Q: What does r2SCAN+rVV10 give for TlAgCd2S4 [I-4]?
A: The density is 5.49 g/cm^3, the ΔE vs. competing phases is 20 meV per atom and the energy of cohesion is 3.05 eV atom⁻¹.

Task: estimate the HSEsol result for tetragonal Na₂HgGeTe₄ [I-42m, #121].
Answer: net spin moment 0.0 Bohr magnetons per atom